First-principles data

- cyclic CH2CHCHCHCHCH adsorbed on the Pt(111) surface: rev-vdW-DF2 closest C(ads)–Pt(surf) contact 2.09 Å, longest C-C bond length in the adsorbate 1.52 Å